First-principles data

formula; symmetry; theory; result
C13H10FNO4S; Pc, #7; r²SCAN+rVV10; "electrons per atom (filled shells, N 2p) 2.0; band centre from the valence band top (filled shells, N 2p) -7.33 eV; electrons per atom (filled shells, S 3p) 1.8; band centre from the valence band top (filled shells, S 3p) -6.36 eV; electrons per atom (filled shells, F 2p) 5.3; band centre from the valence band top (filled shells, F 2p) -5.05 eV"
MnGe2Br6; C2/m; HSE06; calculated band gap 3.2 eV
CoNb2(P2O7)3; P21/c; r²SCAN+U; "electron density of states mass 5.8 m_e; effective density of conduction states at 300 K 3.5e+20 per cm³; distance to the next conduction band of its spin 0.00 eV; distance to the conduction bottom of the other spin 0.02 eV; hole density of states mass 19 m_e; effective density of valence states at 300 K 2e+21 per cm³"
intermetallic IrZn4; Im-3m, #229; r2SCAN; "permittivity at 633 nm (ε1) 7.4; permittivity at 633 nm (ε2) 12"
thallium copper manganese sulfide Tl2Cu2MnS4; C2/m, #12; r2SCAN; formation energy -0.5 eV/atom
C12H8Br2O; Ccc2, #37; r²SCAN+rVV10; "elastic constant (C11) 13.1 GPa; elastic constant (C12) 5.6 GPa; elastic constant (C13) 8.8 GPa; elastic constant (C22) 23.8 GPa; elastic constant (C23) 6.4 GPa; elastic constant (C33) 15.9 GPa"
magnesium gallium arsenide MgGaAs; C2, #5; r2SCAN; calculated least direct gap 0.41 eV
monoclinic H6TeO6; -; r2SCAN; r2SCAN gap without the coupling 4.22 eV